Computed values

PET-MAD-S 1.6+D3(BJ) (machine-learned potential) gives ordered Rb₂Se₀.₂₅S₀.₇₅ in #221 a ΔEf of -1.29 eV atom⁻¹. GGA-PBEsol gives a substitutional fluorine impurity at the oxygen site in RuO₂ in #136 (substituted fraction x = 1/16) a DOS near EF (about ±0.4 eV) of 0.621 states/eV per atom.